Computed values

amorphous InZnO_x (In/Zn = 2/1), H atom (neighbours In at 1.91 Å (which has 3 O), Zn at 1.99 Å (4 O), Zn at 2.07 Å (4 O); nearest O at 2.47 and 2.48 Å) at an O vacancy holding one H (charge 0; as H on metal; the missing O was bonded to 3 In; nearest metals In at 2.0 Å, In at 2.0 Å, In at 2.7 Å, In at 3.4 Å and In at 3.5 Å) by r²SCAN (remark: not checked against measurements; a learned potential made the glass; it may ionize in a larger cell; this form is never the stable one in HSE06) -> ¹H isotropic hyperfine coupling constant 54.9 MHz, principal ¹H hyperfine coupling constant of least magnitude 53.7 MHz, ¹H HFCC (intermediate-magnitude principal component) 54.0 MHz, largest-magnitude eigenvalue of the ¹H hyperfine matrix 57.0 MHz
amorphous In-Ga-Zn oxide (In:Ga:Zn = 1:3:6), H atom (neighbours Ga at 1.77 Å (which has 3 O), Zn at 1.86 Å (3 O), Zn at 2.02 Å (3 O); nearest O at 2.70 and 2.73 Å) at an O vacancy holding one H (charge 0; as H on metal; the missing O was bonded to 1 Ga and 3 Zn; nearest metals Ga at 1.8 Å, Zn at 1.9 Å, Zn at 2.2 Å, Zn at 2.7 Å and Zn at 3.3 Å) by r²SCAN (remark: not checked against measurements; a learned potential made the glass; this form is never the stable one in HSE06) -> ¹H isotropic hyperfine coupling constant 4.7 MHz, principal ¹H hyperfine coupling constant of least magnitude 3.9 MHz, ¹H HFCC (intermediate-magnitude principal component) 4.0 MHz, largest-magnitude eigenvalue of the ¹H hyperfine matrix 6.2 MHz
amorphous InGaZnO₄ with a low mass density of 4.75 g cm⁻³, H atom (neighbours Ga at 1.61 Å (which has 3 O), Zn at 1.74 Å (3 O); nearest O at 2.77 and 2.81 Å) at an O vacancy holding one H (charge 0; as H on metal; the missing O was bonded to 1 Ga and 3 Zn; nearest metals Ga at 1.6 Å, Zn at 1.8 Å, Zn at 2.2 Å, Zn at 3.7 Å and Zn at 3.8 Å) by r²SCAN (remark: not checked against measurements; a learned potential made the glass; this form is never the stable one in HSE06) -> ¹H isotropic hyperfine coupling constant 2.6 MHz, principal ¹H hyperfine coupling constant of least magnitude 1.4 MHz, ¹H HFCC (intermediate-magnitude principal component) 1.8 MHz, largest-magnitude eigenvalue of the ¹H hyperfine matrix 4.6 MHz
amorphous Ga2O3, H atom (neighbours Ga at 1.69 Å (which has 4 O), Ga at 1.72 Å (3 O); nearest O at 2.54 and 2.59 Å) at an O vacancy holding one H (charge 0; as H on metal; the missing O was bonded to 3 Ga; nearest metals Ga at 1.6 Å, Ga at 2.0 Å, Ga at 2.1 Å, Ga at 3.3 Å and Ga at 3.4 Å) by r²SCAN (remark: not checked against measurements; a learned potential made the glass; this form is never the stable one in HSE06) -> ¹H isotropic hyperfine coupling constant 108 MHz, principal ¹H hyperfine coupling constant of least magnitude 96.0 MHz, ¹H HFCC (intermediate-magnitude principal component) 99.0 MHz, largest-magnitude eigenvalue of the ¹H hyperfine matrix 130 MHz
amorphous In-Zn oxide (In:Zn = 1:2), H atom (neighbours Zn at 1.82 Å (which has 3 O), In at 1.95 Å (4 O), In at 2.17 Å (5 O); nearest O at 2.73 and 2.76 Å) at an O vacancy holding two H (charge +1; as two H on metals; the missing O was bonded to 2 In and 2 Zn; nearest metals Zn at 1.9 Å, In at 2.1 Å, In at 2.3 Å, Zn at 3.0 Å and Zn at 3.4 Å) by LAK on r²SCAN geometries (remark: a learned potential made the glass; this form is never the stable one in HSE06) -> ¹H isotropic hyperfine coupling constant 20.7 MHz, principal ¹H hyperfine coupling constant of least magnitude 17.9 MHz, ¹H HFCC (intermediate-magnitude principal component) 18.8 MHz, largest-magnitude eigenvalue of the ¹H hyperfine matrix 25.5 MHz
amorphous Ga-Zn oxide (Ga:Zn = 1:5), H atom (neighbours Ga at 1.60 Å (which has 3 O), Zn at 2.14 Å (4 O), Zn at 2.25 Å (3 O); nearest O at 2.59 and 2.68 Å) at an O vacancy holding one H (charge 0; as H on metal; the missing O was bonded to 1 Ga and 3 Zn; nearest metals Ga at 1.7 Å, Zn at 2.2 Å, Zn at 2.3 Å, Zn at 2.7 Å and Zn at 3.3 Å) by HSE06 on r²SCAN geometries (remark: not checked against measurements; a learned potential made the glass; it may ionize in a larger cell; this form is never the stable one in HSE06) -> ¹H isotropic hyperfine coupling constant 6.9 MHz, principal ¹H hyperfine coupling constant of least magnitude 6.0 MHz, ¹H HFCC (intermediate-magnitude principal component) 6.3 MHz, largest-magnitude eigenvalue of the ¹H hyperfine matrix 8.6 MHz
amorphous In-Ga-Zn oxide (In:Ga:Zn = 1:1:4), H that isn't a hydroxyl's at interstitial H (charge 0; with a neutral H atom or a hole on O) by HSE06 on r²SCAN geometries (remark: a learned potential made the glass; such forms are almost never the stable ones; most sites ionize in HSE06) -> A_iso(¹H) (avg. of 8 sites) 792 MHz, ¹H isotropic hyperfine coupling a_iso (lowest of 8 sites) 597 MHz, highest ¹H isotropic hyperfine coupling A_iso among 8 sites 1050 MHz, 1σ spread in A_iso(¹H) across 8 sites 160 MHz
amorphous In-Zn oxide (In:Zn = 1:1), H atom (neighbours Zn at 1.77 Å (which has 4 O), In at 1.84 Å (4 O); nearest O at 2.38 and 2.39 Å) at an O vacancy holding one H (charge 0; as H on metal; the missing O was bonded to 2 In and 2 Zn; nearest metals In at 2.0 Å, Zn at 2.1 Å, In at 2.2 Å, Zn at 2.3 Å and Zn at 3.0 Å) by r²SCAN (remark: not checked against measurements; a learned potential made the glass; it may ionize in a larger cell; this form is never the stable one in HSE06) -> ¹H isotropic hyperfine coupling constant 22.8 MHz, principal ¹H hyperfine coupling constant of least magnitude 21.9 MHz, ¹H HFCC (intermediate-magnitude principal component) 22.3 MHz, largest-magnitude eigenvalue of the ¹H hyperfine matrix 24.2 MHz
amorphous Ga-Zn oxide (Ga:Zn = 1:1), H atom (neighbours Ga at 1.61 Å (which has 3 O), Zn at 1.86 Å (3 O); nearest O at 2.63 and 2.66 Å) at an O vacancy holding one H (charge 0; as H on metal; the missing O was bonded to 2 Ga and 2 Zn; nearest metals Ga at 1.8 Å, Ga at 1.8 Å, Zn at 2.3 Å, Zn at 2.3 Å and Zn at 3.5 Å) by r²SCAN (remark: not checked against measurements; a learned potential made the glass; this form is never the stable one in HSE06) -> ¹H isotropic hyperfine coupling constant 82.8 MHz, principal ¹H hyperfine coupling constant of least magnitude 78.4 MHz, ¹H HFCC (intermediate-magnitude principal component) 79.9 MHz, largest-magnitude eigenvalue of the ¹H hyperfine matrix 90.1 MHz
amorphous In-Ga-Zn oxide (In:Ga:Zn = 2:1:1), H atom (neighbours Zn at 1.80 Å (which has 4 O), Zn at 1.90 Å (4 O), In at 2.02 Å (5 O); nearest O at 2.21 and 2.33 Å) with the most spin in its sphere at interstitial H (charge 0; as H on metal; nearest metals Zn at 1.8 Å, Zn at 1.9 Å, In at 2.0 Å, Zn at 2.4 Å and Ga at 3.2 Å) by r²SCAN (remark: a learned potential made the glass; this form is never the stable one in HSE06) -> ¹H isotropic hyperfine coupling constant 756 MHz, principal ¹H hyperfine coupling constant of least magnitude 754 MHz, ¹H HFCC (intermediate-magnitude principal component) 755 MHz, largest-magnitude eigenvalue of the ¹H hyperfine matrix 760 MHz
non-crystalline In–Ga–Zn oxide with [In]:[Ga]:[Zn] = 5:1:3, H atom (neighbours Zn at 1.74 Å (which has 5 O); nearest O at 2.42 and 2.48 Å) with the most spin in its sphere at interstitial H (charge 0; as H on metal; nearest metals Zn at 1.7 Å, In at 2.7 Å, In at 2.9 Å, Zn at 2.9 Å and In at 3.5 Å) by HSE06 on r²SCAN geometries (remark: a learned potential made the glass; the structure isn't a minimum in HSE06; this form is never the stable one in HSE06) -> ¹H isotropic hyperfine coupling constant 1081 MHz, principal ¹H hyperfine coupling constant of least magnitude 1078 MHz, ¹H HFCC (intermediate-magnitude principal component) 1081 MHz, largest-magnitude eigenvalue of the ¹H hyperfine matrix 1083 MHz
amorphous GaZnO_x (Ga/Zn = 5/1), H atom (neighbours Ga at 2.02 Å (which has 4 O); nearest O at 1.88 and 2.27 Å) with the most spin in its sphere at interstitial H (charge 0; as H on metal; nearest metals Ga at 2.0 Å, Ga at 2.4 Å, Ga at 2.9 Å, Ga at 3.0 Å and Ga at 3.0 Å) by LAK on r²SCAN geometries (remark: a learned potential made the glass; this form is never the stable one in HSE06) -> ¹H isotropic hyperfine coupling constant 1157 MHz, principal ¹H hyperfine coupling constant of least magnitude 1148 MHz, ¹H HFCC (intermediate-magnitude principal component) 1157 MHz, largest-magnitude eigenvalue of the ¹H hyperfine matrix 1165 MHz
amorphous InZnO_x (In/Zn = 1/3), H atom (neighbours Zn at 1.74 Å (which has 4 O), Zn at 1.76 Å (4 O); nearest O at 2.41 and 2.43 Å) with the most spin in its sphere at interstitial H (charge 0; as H on metal; nearest metals Zn at 1.7 Å, Zn at 1.8 Å, Zn at 2.5 Å, Zn at 2.8 Å and Zn at 2.8 Å) by r²SCAN (remark: a learned potential made the glass; the structure isn't a minimum in HSE06; this form is never the stable one in HSE06) -> ¹H isotropic hyperfine coupling constant 680 MHz, principal ¹H hyperfine coupling constant of least magnitude 678 MHz, ¹H HFCC (intermediate-magnitude principal component) 680 MHz, largest-magnitude eigenvalue of the ¹H hyperfine matrix 682 MHz
non-crystalline In–Ga–Zn oxide with [In]:[Ga]:[Zn] = 1:3:2, H atom (neighbours Zn at 1.64 Å (which has 3 O), Ga at 1.80 Å (4 O); nearest O at 2.51 and 2.56 Å) at an O vacancy holding one H (charge 0; as H on metal; the missing O was bonded to 1 In, 1 Ga and 2 Zn; nearest metals Ga at 1.6 Å, Zn at 1.9 Å, In at 2.6 Å, Zn at 2.6 Å and Zn at 3.6 Å) by HSE06 on r²SCAN geometries (remark: not checked against measurements; a learned potential made the glass; it may ionize in a larger cell; this form is never the stable one in HSE06) -> ¹H isotropic hyperfine coupling constant 6 MHz, principal ¹H hyperfine coupling constant of least magnitude 4.7 MHz, ¹H HFCC (intermediate-magnitude principal component) 5.3 MHz, largest-magnitude eigenvalue of the ¹H hyperfine matrix 8.2 MHz
non-crystalline In–Ga–Zn oxide with [In]:[Ga]:[Zn] = 2:3:1, H atom (neighbours Ga at 1.84 Å (which has 4 O), In at 2.03 Å (4 O); nearest O at 2.48 and 2.62 Å) at an O vacancy holding one H (charge 0; as H on metal; the missing O was bonded to 1 In and 2 Ga; nearest metals In at 1.8 Å, Ga at 1.9 Å, Ga at 2.4 Å, Zn at 2.8 Å and In at 3.0 Å) by r²SCAN (remark: not checked against measurements; a learned potential made the glass; this form is never the stable one in HSE06) -> ¹H isotropic hyperfine coupling constant 297 MHz, principal ¹H hyperfine coupling constant of least magnitude 290 MHz, ¹H HFCC (intermediate-magnitude principal component) 293 MHz, largest-magnitude eigenvalue of the ¹H hyperfine matrix 307 MHz
amorphous InGaO_x (In/Ga = 1/5), H atom (neighbours Ga at 1.75 Å (which has 3 O); nearest O at 2.58 and 2.80 Å; H at 0.936 Å) at an O vacancy holding two H (charge +1; as H2; the missing O was bonded to 1 In and 2 Ga; nearest metals Ga at 1.9 Å, Ga at 2.2 Å, In at 2.4 Å, Ga at 3.3 Å and Ga at 3.6 Å) by LAK on r²SCAN geometries (remark: not checked against measurements; a learned potential made the glass; this form is never the stable one in HSE06) -> ¹H isotropic hyperfine coupling constant 174 MHz, principal ¹H hyperfine coupling constant of least magnitude 154 MHz, ¹H HFCC (intermediate-magnitude principal component) 154 MHz, largest-magnitude eigenvalue of the ¹H hyperfine matrix 214 MHz
amorphous In-Ga-Zn oxide (In:Ga:Zn = 1:1:2), H atom (neighbours Zn at 1.69 Å (which has 3 O), Zn at 1.75 Å (4 O); nearest O at 2.53 and 2.77 Å) at an O vacancy holding two H (charge +1; as two H on metals; the missing O was bonded to 1 In and 3 Zn; nearest metals Zn at 1.8 Å, Zn at 2.1 Å, In at 2.1 Å, Zn at 2.6 Å and Zn at 3.5 Å) by r²SCAN (remark: a learned potential made the glass; this form is never the stable one in HSE06) -> ¹H isotropic hyperfine coupling constant 364 MHz, principal ¹H hyperfine coupling constant of least magnitude 363 MHz, ¹H HFCC (intermediate-magnitude principal component) 363 MHz, largest-magnitude eigenvalue of the ¹H hyperfine matrix 368 MHz
non-crystalline In–Ga–Zn oxide with [In]:[Ga]:[Zn] = 5:1:6, H atom (neighbours Zn at 1.78 Å (which has 4 O), Zn at 1.80 Å (4 O), In at 2.09 Å (4 O); nearest O at 2.27 and 2.37 Å) with the most spin in its sphere at interstitial H (charge 0; as H on metal; nearest metals Zn at 1.8 Å, Zn at 1.8 Å, In at 2.1 Å, Zn at 2.9 Å and In at 3.5 Å) by HSE06 on r²SCAN geometries (remark: a learned potential made the glass; the structure isn't a minimum in HSE06; this form is never the stable one in HSE06) -> ¹H isotropic hyperfine coupling constant 662 MHz, principal ¹H hyperfine coupling constant of least magnitude 660 MHz, ¹H HFCC (intermediate-magnitude principal component) 661 MHz, largest-magnitude eigenvalue of the ¹H hyperfine matrix 664 MHz
amorphous In-Ga-Zn oxide (In:Ga:Zn = 1:2:1), H atom (neighbours Ga at 1.62 Å (which has 3 O), In at 2.01 Å (4 O); nearest O at 2.51 and 2.69 Å) at an O vacancy holding one H (charge 0; as H on metal; the missing O was bonded to 1 In, 1 Ga and 1 Zn; nearest metals Ga at 1.8 Å, In at 2.1 Å, Zn at 2.5 Å, Ga at 2.9 Å and Zn at 3.1 Å) by LAK on r²SCAN geometries (remark: not checked against measurements; a learned potential made the glass; it may ionize in a larger cell; this form is never the stable one in HSE06) -> ¹H isotropic hyperfine coupling constant 41.7 MHz, principal ¹H hyperfine coupling constant of least magnitude 36.4 MHz, ¹H HFCC (intermediate-magnitude principal component) 36.7 MHz, largest-magnitude eigenvalue of the ¹H hyperfine matrix 52.1 MHz
amorphous GaZnO_x (Ga/Zn = 1/2), H atom (neighbours Ga at 1.66 Å (which has 4 O), Zn at 1.78 Å (3 O); nearest O at 2.56 and 2.65 Å) at an O vacancy holding one H (charge 0; as H on metal; the missing O was bonded to 2 Ga and 1 Zn; nearest metals Zn at 1.9 Å, Ga at 2.0 Å, Ga at 2.0 Å, Zn at 2.5 Å and Ga at 3.3 Å) by r²SCAN (remark: not checked against measurements; a learned potential made the glass; it may ionize in a larger cell; this form is never the stable one in HSE06) -> ¹H isotropic hyperfine coupling constant 55.6 MHz, principal ¹H hyperfine coupling constant of least magnitude 47.8 MHz, ¹H HFCC (intermediate-magnitude principal component) 50.7 MHz, largest-magnitude eigenvalue of the ¹H hyperfine matrix 68.4 MHz
non-crystalline In–Ga–Zn oxide with [In]:[Ga]:[Zn] = 4:1:1, H atom (neighbours In at 2.20 Å (which has 6 O); nearest O at 2.30 and 2.39 Å) with the most spin in its sphere at interstitial H (charge 0; as H on metal; nearest metals In at 2.2 Å, In at 2.6 Å, Ga at 2.6 Å, In at 2.7 Å and In at 3.0 Å) by r²SCAN (remark: a learned potential made the glass; the structure isn't a minimum in HSE06; this form is never the stable one in HSE06) -> ¹H isotropic hyperfine coupling constant 1127 MHz, principal ¹H hyperfine coupling constant of least magnitude 1126 MHz, ¹H HFCC (intermediate-magnitude principal component) 1127 MHz, largest-magnitude eigenvalue of the ¹H hyperfine matrix 1129 MHz
non-crystalline In–Ga–Zn oxide with [In]:[Ga]:[Zn] = 2:1:2, H atom (neighbours Zn at 1.79 Å (which has 3 O), In at 1.96 Å (4 O), In at 2.42 Å (5 O); nearest O at 2.84 and 2.85 Å) at an O vacancy holding two H (charge +1; as two H on metals; the missing O was bonded to 3 In and 1 Zn; nearest metals In at 2.0 Å, Zn at 2.1 Å, In at 2.3 Å, In at 2.5 Å and Zn at 3.6 Å) by LAK on r²SCAN geometries (remark: a learned potential made the glass; the structure isn't a minimum in HSE06; this form is never the stable one in HSE06) -> ¹H isotropic hyperfine coupling constant 78.5 MHz, principal ¹H hyperfine coupling constant of least magnitude 76.3 MHz, ¹H HFCC (intermediate-magnitude principal component) 76.8 MHz, largest-magnitude eigenvalue of the ¹H hyperfine matrix 82.4 MHz